Simulation summary

GGA-PBEsol run on orthorhombic Cu₃AsS₄, +0.5% biaxial strain in the (100) plane (remark: without LO-TO splitting) finished: highest Γ-point phonon frequency = 341 cm^-1
HSE06 run on BaAg₂SiS₃Se (Cm) finished: calculated energy band gap = 1.82 eV
HSE06 run on NbRuIrCo (Pmmm) (remark: doubtful: it includes the strain energy of another functional's geometry) finished: heat of formation = -0.26 eV per atom
GGA-PBEsol run on Ga₃PAsSb (Imm2) finished: S-wave velocity of the polycrystalline material = 2.801 km/s, Debye characteristic temperature from elastic data = 322.9 K
WC run on Zr₃Au₆Fe₂Co (C2/m) finished: density of states within about 0.4 eV of the Fermi energy = 0.702 states/eV per atom
LDA run on YZrF₆ (Fm3̄m) finished: average volume per atom = 18.5 Å³ per atom
HSE06 run on W2RuPt (Cmmm) finished: heat of formation = -0.14 eV per atom
r²SCAN run on Ga₃Al₃Sb₄As₂ (P3m1) finished: crystallographic density D_x = 4.766 g/cc, average distance from each atom to its closest neighbor = 2.558 Å, unit cell dimension a = 4.236 Å, unit-cell parameter c = 20.78 Å, average distance from the Sb site to its 4 nearest neighbors = 2.631 Å
WC run on LaTlS₂ (R3̄m) finished: CBM effective mass = 0.92 m_e
SevenNet-0 (machine-learned potential) run on InGa2AlP4 (R3m) finished: average volume per atom = 22.2 Å³ per atom
MACE-MPA-0 (machine-learned potential) run on LaSbO₄ (I4₁/a) finished: softest optical mode frequency at q = 0 (negative if unstable) = 67.62 cm^-1
optB88-vdW run on BiSbP₂S₂ (P1) (remark: doubtful: the reference from which the result counts may be unsound) finished: E_mix (ref. SbPS and BiPS, both P1) = 0.713 meV per atom
GGA-PBEsol run on CdZnGeSe₄ (I4̄), -1.2% uniaxial strain along [100] (remark: doubtful) finished: average high-frequency dielectric constant = 8.672, n_∞ (orientational average) = 2.945
r²SCAN run on BeS₂ (Pa3̄) finished: static dielectric constant ε_0 = 22.4
GGA-PBEsol run on LuGeTe (P4/nmm), on the lattice of ScGeTe finished: c-axis resistivity scaling figure of merit (ρ_0λ) = 24.89 10⁻¹⁶ Ω m²
r²SCAN run on Mg₄MnSe₂Te₃ (Imm2) (remark: not the ground state; doubtful) finished: reciprocal of the direction-averaged inverse hole effective mass = 0.569 m_e